DFT results

r2SCAN predicts that Ga1 In1 P1 Sb1 (space group P3m1, No. 156) has a volume of 27.4 Å³/atom.
BEEF-vdW predicts that Al4 N3 Sb1 (space group P-4m2, No. 115) has a volume of 14.7 Å³/atom.
PET-OMAD-S (machine-learned potential) predicts that LaCuTiO4 (space group P4/nmm) (at 9 GPa) (remark: doubtful: it relaxed to a cell whose proportions differ from the given one's by over 8%) has a volume of 11.6 Å³/atom.
PBEsol predicts that Cd7 Mg1 Se1 Te7 (space group R3m, No. 160) has a volume of 33.3 Å³/atom.
PBEsol predicts that Ca3 Ge2 O14 Sc3 Ta1 (space group P321, No. 150) has a volume of 13.3 Å³/atom.
PBEsol predicts that CrCo4Ga3 (space group Pmmm) has a volume of 11.5 Å³/atom.
r2SCAN gives ordered Sr0.5Ca0.5Se2 (space group P4/nbm, No. 125) a volume of 26.2 Å³/atom.
HSE06 predicts that Cd4Te3S (space group Amm2) (remark: doubtful: two programs disagree under PBEsol) has a volume of 34.4 Å³/atom.